DFT results

According to optB88-vdW//rev-vdW-DF2, SiH2Cl adsorbed on I-precovered (5.9 nm⁻²) Si-terminated Mo3Si(110) (A = 1.35 nm²) (remark: the same calculation in rev-vdW-DF2 missed its lab check on clean surfaces) has a formation energy relative to SiH4(g), HCl(g) and H2(g) of -0.34 eV and an adsorption energy difference from the bare surface (positive if weaker) of 1.59 eV. At the hybrid DFT (HSE06) level, O_i point defect near the SiO2-on-Si3N4 interface (0.5 Å into the amorphous SiO2 from interface 2, bonded to 2 Si at charge +2, bonded to 2 Si at charge -2, Fermi level at the VBM of amorphous Si3N4, against O2 molecules) (remark: one site in one model; its depth differs with its charge; not checked against measurements) shows a ΔE_f, charge state -2 of 3.43 eV. According to r2SCAN+rVV10//rev-vdW-DF2, adsorbed HCO on the rhodium (111) surface already bearing 1.9 methylcyclopentadienyl groups per square nanometer (A = 1.57 nm²) (remark: the same calculation in rev-vdW-DF2 missed its lab check on clean surfaces; the slab's lower magnetic state isn't used) has a formation energy relative to CH4(g), H2O(g) and H2(g) of 1.25 eV. At the rev-vdW-DF2 level, CH3O adsorbed on Al/Ru-terminated RuAl(110) (remark: this method missed its lab check) shows a formation energy relative to CH4(g), H2O(g) and H2(g) of 0.15 eV. According to rev-vdW-DF2, SiBrCH3 adsorbed on Si-terminated ZrSi2(021) (axes c < a < b) (remark: this method missed its lab check) has a formation energy ΔE_f with respect to gaseous CH4, SiH4, HBr and H2 of -1.57 eV. According to hybrid DFT (HSE06), a Si vacancy near the SiO2/Si0.75Ge0.25(001) interface (Si0.75Ge0.25 strained to Si) (2.2 Å into Si0.75Ge0.25 from interface 1, site bonded to 1 Ge + 3 Si, E_F at the Si0.75Ge0.25 VBM, against Si) (remark: one site in one model; includes a wider rearrangement of the stack; the carrier is trapped on other atoms nearby; its rebonding leaves an atom further out short of a bond; not converged with the cell's size; not checked against measurements) has a ΔE_f, charge state -1 of 2.69 eV. According to DFT (r2SCAN), V_O defect in the interface region of a-ZrO2 on a-SiO2 (depth 2.0 Å in a-ZrO2 from interface 2, site with 3 Zr bonds, Fermi level at the a-ZrO2 valence-band maximum, referenced to O2 molecules) (remark: one site in one model; not converged with the cell's size; not checked against measurements) has a ΔE_f, charge state +1 of 2.24 eV. According to optB88-vdW//rev-vdW-DF2, atomic N adsorbed on Ir(211) precovered with 9.1 NH per nm² (1.09 nm² cell) (remark: the same calculation in rev-vdW-DF2 missed its lab check on clean surfaces) has a formation energy ΔE_f with respect to gaseous NH3 and H2 of 1.44 eV and an adsorption energy difference from the bare surface (positive if weaker) of 1.26 eV.